Computed values

| Compound | Space group | Functional | CIE 1976 lightness | CIE 1976 a* coordinate | Color parameter b* | Chroma C* |
|---|---|---|---|---|---|---|
| NdPdGe$_2$ | Cmcm, #63 | r2SCAN | 77 | 0.00 | 2 | 2 |
| Y$_6$ZnTe$_3$S$_2$ | C2/m, #12 | r²SCAN+rVV10 | 62 | 3 | 6 | 7 |